Task: estimate the PBEsol ΔSCF on r2SCAN+rVV10 geometries result for a surface Hf atom (bonded to 6 O, and to Br of the adsorbate; 3.1 Å below the adsorbate-free surface's top heavy atom) beside intact adsorbed HfBr4 on a-HfO$_{2}$ with OH coverage of 6.7 nm⁻² (surface coverage 0.84 nm⁻²) (remark: its lab check passed, but had no case like this; one small patch, and a learned potential made the glass; less sure for a transition metal in a compound).
Answer: core-level Hf 4f7/2 binding-energy shift (relative to the substrate's own line) 0.43 eV

Q: What does r2SCAN ΔSCF on r2SCAN+rVV10 geometries give for a Hf atom (bonded to 4 O, and to O of the surface) of intact adsorbed Hf(OMe)4 on dehydrated a-SiO$_{2}$ surface carrying free OH groups (1.4 per nm²) alongside strained, exposed Si atoms (surface coverage 0.69 nm⁻²) (remark: not checked against measurements; one small patch, and a learned potential made the glass; the surface is metastable, as it has a lower form; at best metastable, as a reacted form is lower; less sure for a transition metal in a compound)?
A: The core-level Hf 4f7/2 binding-energy shift (relative to Hf bonded to 4 O in gaseous Hf(OMe)4) is 1.51 eV, the initial-state part of the Hf 4f7/2 shift (relative to Hf bonded to 4 O in gaseous Hf(OMe)4) is 2.22 eV and the final-state (screening) part of the Hf 4f7/2 shift (relative to Hf bonded to 4 O in gaseous Hf(OMe)4) is -0.71 eV.

Task: estimate the PBEsol ΔSCF on r2SCAN+rVV10 geometries result for a Hf atom (bonded to 10 C and 2 Cl, and to Ru of the surface) of intact adsorbed HfCp2Cl2 on clean Ru(0001) (surface coverage 0.99 nm⁻²) (remark: not checked against measurements; at best metastable, as a reacted form is lower; less sure for a transition metal in a compound).
Answer: core-level Hf 4f7/2 binding-energy shift (relative to Hf bonded to 2 Cl and 10 C in gaseous HfCp2Cl2, after adding the adsorbate-free surface's work function) -0.79 eV

Task: estimate the PBEsol ΔSCF on r2SCAN+rVV10 geometries result for a Hf atom (in C12H30HfN3; bonded to 3 N, and to 3 O of the surface) of the adsorbed product of the step O-H* + Hf(NEt2)4 → O-Hf(NEt2)3* + HNEt2 on hydroxylated (0001) surface of α-Al$_{2}$O$_{3}$ with a bridging OH density of 15.3 nm⁻² (surface coverage 0.73 nm⁻²) (remark: not checked against measurements; the product may have lower forms; less sure for a transition metal in a compound).
Answer: core-level Hf 4f7/2 binding-energy shift (relative to Hf bonded to 4 N in gaseous Hf(NEt2)4) -0.63 eV

Task: estimate the HSE06 ΔSCF on r2SCAN+rVV10 geometries result for a Hf atom (in Cl2Hf; bonded to 2 Cl, and to 3 Si of the surface) of reacted HfCl4 (split into Cl2Hf (on Si) and 2 × Cl (on Si)) on bare Si(100) in the p(2×2) buckled-dimer reconstruction (surface coverage 0.85 nm⁻²) (remark: not checked against measurements; other products may be lower; less sure, as electrons probably drifted into a level that the hole pulls down; less sure for a transition metal in a compound).
Answer: core-level Hf 4f7/2 binding-energy shift (relative to Hf bonded to 4 Cl in gaseous HfCl4) -3.28 eV

Q: What does HSE06 ΔSCF on r2SCAN+rVV10 geometries give for a Hf atom (in Cl3Hf; bonded to 3 Cl, and to 3 O of the surface) of the adsorbed product of the step O-H* + HfCl4 → O-HfCl3* + HCl on hydroxylated (001) face of monoclinic-phase ZrO$_{2}$ bearing 7.5 bridging OH groups per square nanometer (surface coverage 0.93 nm⁻²) (remark: not checked against measurements; the product may have lower forms; less sure for a transition metal in a compound)?
A: The core-level Hf 4f7/2 binding-energy shift (relative to Hf bonded to 4 Cl in gaseous HfCl4) is -2.45 eV.

Task: estimate the RPBE ΔSCF on r2SCAN+rVV10 geometries result for a Hf atom (bonded to 3 N and C, and to Ru and Al of the surface) of intact adsorbed HfCp(NMe2)3 on bare RuAl(110) (coverage 1.00 per nm²) (remark: not checked against measurements; partly dissociated, with a bond stretched by over 18%; at best metastable, as a reacted form is lower; less sure for a transition metal in a compound).
Answer: core-level Hf 4f7/2 binding-energy shift (relative to Hf bonded to 3 N and 5 C in gaseous HfCp(NMe2)3, after adding the adsorbate-free surface's work function) -0.82 eV

Q: What does RPBE ΔSCF on r2SCAN+rVV10 geometries give for a Hf atom (bonded to 3 N and 5 C) of intact adsorbed HfCp(NMe2)3 on clean W(110) (surface coverage 0.88 nm⁻²) (remark: not checked against measurements; less sure for a transition metal in a compound)?
A: The core-level Hf 4f7/2 binding-energy shift (relative to Hf bonded to 3 N and 5 C in gaseous HfCp(NMe2)3, after adding the adsorbate-free surface's work function) is 0.04 eV.

Q: What does RPBE ΔSCF on r2SCAN+rVV10 geometries give for a Hf atom (in Cl3Hf; bonded to 3 Cl, and to 2 Co of the surface) of the adsorbed product of the step HfCl4 → HfCl3* + Cl* on clean Co(0001) (surface coverage 1.19 nm⁻²) (remark: not checked against measurements; the product may have lower forms; less sure for a transition metal in a compound)?
A: The core-level Hf 4f7/2 binding-energy shift (relative to Hf bonded to 4 Cl in gaseous HfCl4, after adding the adsorbate-free surface's work function) is -3.50 eV.

Q: What does PBEsol ΔSCF on r2SCAN+rVV10 geometries give for a Hf atom (bonded to 4 I, and to 2 O of the surface) of intact adsorbed HfI4 on p(2×1)-O/Mo(110) (0.5 ML, threefold hollow) (surface coverage 0.89 nm⁻²) (remark: not checked against measurements; less sure for a transition metal in a compound)?
A: The core-level Hf 4f7/2 binding-energy shift (relative to Hf bonded to 4 I in gaseous HfI4, after adding the adsorbate-free surface's work function) is -1.93 eV.

Task: estimate the HSE06 ΔSCF on r2SCAN+rVV10 geometries result for a Hf atom (in HfI3; bonded to 3 I, and to 4 N of the surface) of the adsorbed product of the step N-H* + HfI4 → N-HfI3* + HI on β-Si$_{3}$N$_{4}$(0001) surface with 6.0 NH$_{2}$ and 6.0 NH groups per nm² (surface coverage 0.67 nm⁻²) (remark: not checked against measurements; the product may have lower forms; less sure for a transition metal in a compound).
Answer: core-level Hf 4f7/2 binding-energy shift (relative to Hf bonded to 4 I in gaseous HfI4) -3.15 eV

Task: estimate the PBEsol ΔSCF on r2SCAN+rVV10 geometries result for a Hf atom (in Cl3Hf; bonded to 3 Cl, and to 3 N of the surface) of the adsorbed product of the step N-H* + HfCl4 → N-HfCl3* + HCl on θ-TaN(0001), with a full layer of NH in the places of the next N (surface coverage 1.12 nm⁻²) (remark: not checked against measurements; an idealized termination; the slab is probably too thin, so it may be 0.4 eV off; the product may have lower forms; less sure for a transition metal in a compound).
Answer: core-level Hf 4f7/2 binding-energy shift (relative to Hf bonded to 4 Cl in gaseous HfCl4, after adding the adsorbate-free surface's work function) -5.67 eV